compound & symmetry & method & D(E$_{F}$) [per eV per atom] \\
\hline
orthorhombic Cu3 Zn1 & Imm2, No. 44 & r2SCAN & 0.26 \\